Simulation summary

Ba4Ta6O19 (I23) by r²SCAN → formation energy -3.3 eV per atom
Be4HgTe5 (No. 119) by r²SCAN → formation energy -0.4 eV per atom
Hf18Rh2Bi7 (P-62m) by r²SCAN → formation energy -0.3 eV per atom
TlAu2Na (No. 51) by r²SCAN → formation energy -0.2 eV per atom
TiFeTe (No. 216) by r2SCAN+rVV10 → formation energy -0.4 eV per atom
ReWB4 (No. 51) by r²SCAN → formation energy -0.4 eV per atom
Bi2TlKTe4 (No. 166) by r2SCAN+rVV10 → formation energy -0.5 eV per atom
Sn5BaS6 (No. 31) by r2SCAN+rVV10 → formation energy -0.8 eV per atom
La3CCl3 (No. 214) by r²SCAN → formation energy -1.8 eV per atom
FeBeZn2Si2O8 (No. 146) by r2SCAN+U → formation energy -2.5 eV per atom
Mg2Ga2SeS4 (P-3m1) by r2SCAN+rVV10 → formation energy -1.2 eV per atom
Pd6CeO8 (No. 225) by r²SCAN → formation energy -1.2 eV per atom
MgTe2 (Pnnm) by r²SCAN → formation energy -0.7 eV per atom
Be4BC (No. 123) by r²SCAN → formation energy -0.1 eV per atom
SrY2O4 (Pnma) by r²SCAN → formation energy -3.6 eV per atom
Ga2Nb3Ti3 (No. 155) by PBEsol → formation energy -0.3 eV per atom